Computed values

According to r2SCAN on HSE06 geometries, a substitutional Si impurity at the Ga site neighboring a P monovacancy in GaP (charge -1, spin 1/2, about C1 symmetry, nucleus: P with 4 Ga at 2.35 to 2.39 Å, 2.39 Å from the atom with the most spin) (remark: a lower, rearranged state exists; the isotropic part lacks core polarization) has an isotropic hfcc a(³¹P) of 133 MHz and a ³¹P anisotropic hyperfine coupling constant b (A∥ = a + 2b) of 15.5 MHz.